Calculated properties

HSE gives H adatom on free-standing monolayer 2H-WS₂ (remark: not checked against measurements) a formation energy when neutral (from H2 gas) of 1.93 eV.
HSE predicts that O on Se's site beside a vacancy of Se in the same plane in free-standing monolayer 2H-WSe2 (remark: not checked against measurements) has a formation energy when neutral (from O2 gas and solid Se) of 1.54 eV.